First-principles data

The reaction HfCp(NMe2)3 → Hf(C5H5)(NMe2)2* + NMe2* (HfCp(NMe2)3 = (cyclopentadienyl)tris(dimethylamido)hafnium) at a full inhibitor layer of benzotriazole (bound by benzotriazole → C6H5N3*; 2.0 per nm²) on clean (110) surface of tungsten (supercell area of 1.48 nm²) was studied in r2SCAN+rVV10 (remark: not checked against measurements; an unconfirmed saddle), where its transition-state energy referenced to the reactants at infinite separation equals 1.39 eV, its barrier height measured from the adsorbed state equals 2.64 eV and its change in transition-state energy due to the inhibitor (inhibited − uninhibited, most favorable site on each) equals 4.35 eV.
Within HISS, an O vacancy with added 2 Cl near the interface of amorphous HfO2 on amorphous In2O3 (0.6 Å into the amorphous In2O3 from interface 1) (remark: one site in one model; a metastable level in HSE06; includes a wider rearrangement of the stack; the same calculation in HSE06 missed its lab check) is found to have an ε(+2/+1) − E_VBM, a-In2O3 of 1.79 eV and an ε(+1/0) − E_VBM, a-In2O3 of 1.46 eV.
Within PBEsol, P21/c Hf0.5Zr0.5O2 with 3.12% of the cations replaced by Cd, charge-balanced by O vacancies at 1.56% site concentration (cell and ions relaxed to zero stress, single Zr16Hf15CdO63 SQS cell) is found to have a mean static relative permittivity at constant strain of 19.3, a minimum principal value of the static relative permittivity tensor at fixed strain of 16.0, a second-largest principal static permittivity at constant strain of 20.2 and a largest principal static dielectric constant at fixed strain of 21.7.
the unimolecular decomposition of the free GaH3(AsH3) cation to H + GaH2(AsH3)⁺ was studied in ωB97M-V//ωB97X-D3(BJ) (remark: not checked against measurements), where its dissociation energy at 0 K equals 0.15 eV.
LiAg2Al (space group Fm-3m) (grain-boundary-free, perfectly rough surfaces (p = 0), orientationally averaged) was studied in r2SCAN + a Boltzmann size-effect model (remark: not checked against measurements; its bulk resistivity comes from a calculation that missed its lab check), where its 295 K resistivity of a square nanowire, 5 nm × 5 nm cross-section equals 21.7 micro-ohm cm, its 295 K resistivity of a square nanowire, 10 nm × 10 nm cross-section equals 13.2 micro-ohm cm, its 295 K resistivity of a square nanowire, 20 nm × 20 nm cross-section equals 8.87 micro-ohm cm and its 295 K resistivity of a square nanowire, 50 nm × 50 nm cross-section equals 6.27 micro-ohm cm.
The reaction Ta-O + H2 → Ta-H + H-O of one molecule with one Ta-O bond in a-Ta2O5 (scission of a representative 2.02 Å bond, with 6 O around the attacked tantalum and 2 Ta subtending 167° at the leaving oxygen) was studied in r2SCAN+rVV10 (remark: this method missed its lab check on reaction energies; a learned potential made the glass; other bonds change too; the search is unsure in glasses with a metal; reducing the cations instead may be far more favourable; the attacked bond doesn't fully break), where its reaction energy relative to the gas-phase molecule and the pristine glass (negative = exothermic) equals 1.21 eV.
Within HSE06, oxygen vacancy near the a-Al2O3/a-SiO2 interface (layer: amorphous SiO2, distance from interface 1: 1.7 Å, bonded atoms: 2 Si) (remark: one site in one model; not converged with the cell's size; this method missed its lab check; includes rebonding) is found to have a mass-weighted displacement ΔQ between charge states +2 and 0 of 16.6 amu^½ Å.
Within PBEsol, the polar Pca2₁ phase of HfO2 with 3.12 cat.% Ba and compensating vacancies on 1.56% of O sites ((001) film, in-plane biaxial strain -2%, a single quasi-random Hf31BaO63 configuration) (remark: not checked against measurements) is found to have a mean static relative permittivity at constant strain of 21.0, an out-of-plane static dielectric constant at fixed strain of 22.4, an average high-frequency dielectric constant ε∞ of 5.14, an εa at fixed strain (static, long axis) of 18.9, a constant-strain static dielectric constant, b-axis component of 21.8 and a static dielectric constant along the polar c axis at fixed strain of 22.4.
Within TASK on r2SCAN geometries, the coherent twin boundary through the anions on (111) in magnesia (MgO) (space group Fm-3m) (spacing between periodic images d = 29 Å) (remark: not checked against measurements; a shift away from the gap comes only from the repetition) is found to have a calculated BGN of 0.385 eV, a valence-band offset relative to the perfect crystal (positive when the edge is higher) of 0.388 eV and a ΔEc relative to the perfect crystal (positive = higher in energy) of 0.003 eV.
Within r2SCAN, an O atom (bonded to 2 In and 1 Ga; to 3 In and 1 Ga without the defect; 3.95 Å from the defect) at an O vacancy holding one H (charge -1; as H on metal; the missing O was bonded to 2 In and 1 Ga; nearest metals In at 1.4 Å, In at 1.9 Å, Ga at 2.2 Å, In at 3.4 Å and In at 3.4 Å) in amorphous indium-gallium oxide (2:1 In:Ga) (remark: such values missed their lab check; a learned potential made the glass; metals trap two of the electrons, and in HSE06 such forms are almost never as stable as charge +1; the sign means little, as η is near 1) is found to have a ¹⁷O quadrupolar coupling constant C_Q of -2.39 MHz and an asymmetry ηQ of the quadrupole coupling tensor of 0.97.
V_O near the a-SiO2/1L-MoS2 interface (2.5 Å into the amorphous SiO2 from interface 1, total charge 0, reaction: Si-Si + H2O → Si-OH + H-Si) was studied in RPBE (remark: one path at one site in one model; the reactants have a lower arrangement; not checked against measurements), where its initial-state energy relative to the isolated neutral site and gas-phase H2O equals 0.01 eV.
the gas-phase reaction CHF3 → CHF2 + F was studied in a collision-limit estimate on ωB97M-V//PBE0-D3(BJ) with Lindemann falloff (remark: not checked against measurements), where its upper bound on the rate constant as log10(k/s⁻¹), 300 °C, 100 Pa N2 equals -33.1.
the loss of one H atom from adsorbed CNH to the Co/Si-terminated CoSi(100) surface, leaving CN* and H* was studied in r2SCAN+rVV10//rev-vdW-DF2 (remark: the same calculation in rev-vdW-DF2 missed its lab check; the slab's lower magnetic state isn't used), where its forward activation barrier from the adsorbed reactant equals 1.18 eV.
tungsten disilicide (WSi2) (space group I4/mmm) (C11b phase, under uniaxial compressive stress along [100]) was studied in RPBE, where its compressive Cauchy stress at a compressive strain of 0.8% equals 3.08 GPa, its compressive Cauchy stress at a compressive strain of 2% equals 7.78 GPa, its compressive Cauchy stress at a compressive strain of 4% equals 15.9 GPa, its compressive Cauchy stress at a compressive strain of 6% equals 24.1 GPa, its compressive Cauchy stress at a compressive strain of 8% equals 32.1 GPa and its compressive Cauchy stress at a compressive strain of 10% equals 39.5 GPa.
Within harmonic transition-state theory on r2SCAN+rVV10//rev-vdW-DF2, the reaction HCHO* → CH2* + O* on Ni/Si-terminated NiSi(111) (remark: the same calculation in rev-vdW-DF2 missed its lab check on barriers) is found to have a log10 of the forward rate constant in s⁻¹ at 200 °C of 5.2, a log10 of the forward rate constant in s⁻¹ at 300 °C of 6.5, a log10 of the forward rate constant in s⁻¹ at 400 °C of 7.5, a log10(k_rev/s⁻¹) at 300 °C, per site at unit coverages of -4.7 and a log10 of the probability of reaction per surface impingement from the gas at 300 °C of 0.0.
An O atom (bonded to 2 In and 1 Ga; to 2 In, 1 Ga and 1 Zn without the defect; 2.94 Å from the defect) at an O vacancy (charge 0; the missing O was bonded to 3 In; nearest metals In at 1.7 Å, In at 1.8 Å, In at 2.2 Å, In at 3.2 Å and Ga at 3.6 Å) in amorphous In-Ga-Zn-O (In:Ga:Zn = 3:1:1) was studied in LAK on r2SCAN geometries (remark: such values missed their lab check; a learned potential made the glass; the sign means little, as η is near 1), where its ¹⁷O quadrupolar coupling constant C_Q equals 3.38 MHz.
Within scalar-relativistic PBE0, an isolated neutral Mn–Cs atom pair (lowest-energy state found, classical scattering from the repulsive branch, as a function of c.m. collision energy) (remark: not checked against measurements) is found to have a MTCS at 100 eV of 4.52 Å², a MTCS at 300 eV of 2.81 Å², a MTCS at 1000 eV of 1.51 Å² and a MTCS at 3000 eV of 0.791 Å².
Within r2SCAN, an O atom (bonded to 2 In, 1 Ga and 1 Zn; 3.41 Å from the defect) at interstitial H (charge +1; as a hydroxyl; nearest metals Ga at 2.4 Å, Zn at 2.5 Å, In at 2.9 Å, Zn at 2.9 Å and Zn at 3.0 Å) in low-density non-crystalline InGaZnO4 (mass density 5.24 g/cm³) (remark: such values missed their lab check; a learned potential made the glass; includes a lasting rearrangement of the glass) is found to have a ¹⁷O quadrupolar coupling constant C_Q of 2.08 MHz and an asymmetry ηQ of the quadrupole coupling tensor of 0.78.
Within r2SCAN+rVV10//rev-vdW-DF2, the conversion of star-type C4* to CCC* by loss of C* on the (10-15) face of Ru (star-C4: three bare carbon atoms around a fourth) (remark: not checked against measurements) is found to have a reaction energy with each species adsorbed separately of -1.22 eV.
Within scalar-relativistic r2SCAN, an isolated pair of neutral In and Sb atoms (lowest electronic state found, spin-unrestricted) is found to have a number of unpaired electrons (nα − nβ) at r = 0.35 Å of 0.00, a number of unpaired electrons (nα − nβ) at r = 0.4 Å of 0.00, a number of unpaired electrons (nα − nβ) at r = 0.45 Å of 0.00, a number of unpaired electrons (nα − nβ) at r = 0.5 Å of 2, a number of unpaired electrons (nα − nβ) at r = 0.6 Å of 2 and a number of unpaired electrons (nα − nβ) at r = 0.7 Å of 2.
Within LC-ωPBE, a silicon dangling bond with back bonds to two oxygen atoms and one silicon atom near the interface of SiO2 with Si0.75Ge0.25(110) strained to match the silicon lattice (1.4 Å into the amorphous SiO2 from interface 1, total charge 0, reaction: Si• + NH3 → Si-NH2 + H) (remark: one path at one site in one model; the released atom ends up bonded, not free; an end point may not be fully relaxed; not checked against measurements) is found to have an energy of the initial state with respect to the neutral dangling bond plus free NH3 of 0.43 eV.
Within PBEsol on HSE06 geometries, a defect pair of interstitial fluorine and interstitial hydrogen in monoclinic hafnia (charge +1, spin 1/2, about C1 symmetry, nucleus: Hf with 7 O at 2.05 to 2.24 Å, 3.06 Å from the atom with the most spin) (remark: the isotropic part lacks core polarization) is found to have a Hf-177 isotropic HFCC of -3.99 MHz and an axial part (A∥ − A_iso)/2 of the ¹⁷⁷Hf hyperfine tensor of -0.10 MHz.
Within RPBE//r2SCAN+rVV10, the etch reaction GaF3(s) + 2 H(Me2amd)(g) → GaF(Me2amd)2(g) + 2 HF(g) (Me2amd = N,N'-dimethylacetamidinate) of bulk GaF3 (space group R-3c) (remark: only r2SCAN+rVV10 has a lab check's verdict) is found to have an overall reaction energy, normalized per atom removed of 1.11 eV.
Within PBEsol (partly with r2SCAN force constants) + T-matrix and Boltzmann transport, a substitutional copper impurity in diamond-cubic germanium (-3 charge state, 1 × 10²⁰ defects per cm³, excluding phonon scattering by free carriers) (remark: the same calculation in r2SCAN missed its lab check on dopants that give free carriers; from a small supercell, whose images affect the defect strongly; the host's gap nearly or wholly closes in this functional; sensitive to a small gap between the defect's levels) is found to have a κ_lat at room temperature with the defects modeled as pure mass disorder of 49.7 W m-1 K-1 and a phonon thermal conductivity at room temperature with defect-induced force-constant changes but no mass difference of 31.4 W m-1 K-1.
Within PBEsol at r2SCAN's lattice, a defect pair of a carbon dopant on a nitrogen site and interstitial hydrogen in wurtzite aluminum nitride (charge 0, Cs symmetry, local vibrational mode: the only one, mainly a stretch of C-H) is found to have a harmonic vibrational wavenumber of 2914 cm^-1.
Within scalar-relativistic MP2, an isolated neutral Si–Ti atom pair (lowest electronic state found, unrestricted calculation) (remark: less sure, as one determinant describes the pair poorly; unlike r2SCAN's) is found to have a number of unpaired electrons (nα − nβ) at r = 0.9 Å of 4.
oxygen vacancy near the a-HfO2/a-InGaZnO4 interface (site with 2 Ga and 1 In neighbors in amorphous InGaZnO4, 6.3 Å away from interface 1, electron chemical potential at the a-InGaZnO4 VBM, with respect to O2 molecules) was studied in r2SCAN (remark: one site in one model; a nearby site is lower; a lower state of another sort isn't counted; not converged with the cell's size; a lower structure may be missing; not checked against measurements), where its defect formation energy E_f for q = +2 equals 0.90 eV.
Within r2SCAN, an O atom (bonded to 3 Ga; 3.25 Å from the defect) at an O vacancy holding one H (charge -1; as H on metal; the missing O was bonded to 2 Ga and 2 Zn; nearest metals Ga at 1.4 Å, Ga at 1.7 Å, Ga at 2.1 Å, Ga at 3.0 Å and Ga at 3.6 Å) in amorphous gallium-zinc oxide (5:1 Ga:Zn) (remark: such values missed their lab check; a learned potential made the glass; metals trap two of the electrons, and in HSE06 such forms are almost never as stable as charge +1; the sign means little, as η is near 1) is found to have a ¹⁷O quadrupolar coupling constant C_Q of -4.25 MHz and an asymmetry ηQ of the quadrupole coupling tensor of 0.90.
a Ga vacancy near the interface of Al2O3 on GaN(0001) (0.8 Å deep in GaN from interface 1, the Ga-polar (0001) face of GaN in contact with Al2O3, coordinated by 3 N and 1 O) was studied in HSE06 (remark: one site in one model; a metastable level; includes a wider rearrangement of the stack; not converged with the cell's size; this method missed its lab check; includes rebonding), where its optical (vertical) defect level for charge -1 → -2, referenced to the valence band edge of GaN equals 2.57 eV, its lattice relaxation energy following the vertical -1 → -2 transition equals 0.90 eV, its optical (vertical) defect level for charge -2 → -1, referenced to the valence band edge of GaN equals 1.09 eV, its lattice relaxation energy following the vertical -2 → -1 transition equals 0.58 eV and its mass-weighted displacement ΔQ between charge states -1 and -2 equals 10.6 amu^½ Å.
The etch step *Al + *F → AlF(g) (the Al is an adatom, and takes F from the terrace) on Al(111) with 0.9×10¹⁴ F/cm² on its terrace (cell area 1.10 nm²) was studied in r2SCAN+rVV10, where its ZPE correction to the activation energy equals -0.01 eV and its zero-point correction to the reaction energy to the separated products equals -0.03 eV.
Within r2SCAN+rVV10, a single Ru adatom on Cu(110) (remark: this method missed its lab check on barriers; the adatom is metastable, as it's lower once it enters or rearranges the surface) is found to have a lowest hopping diffusion barrier of 0.495 eV, a surface migration energy by the hopping mechanism, second easiest direction of 1.907 eV and an exchange diffusion barrier with a surface atom of 0.409 eV.
A Hf atom (bonded to 4 O, and to O of the surface) of intact adsorbed Hf(OEt)4 on α-cristobalite SiO2(101) with 4.9 single silanols per nm² (coverage 0.61 per nm²) was studied in PBEsol ΔSCF on r2SCAN+rVV10 geometries (remark: not checked against measurements; at best metastable, as a reacted form is lower; less sure for a transition metal in a compound), where its core-level Hf 4f7/2 binding-energy shift (relative to Hf bonded to 4 O in gaseous Hf(OEt)4) equals 0.15 eV.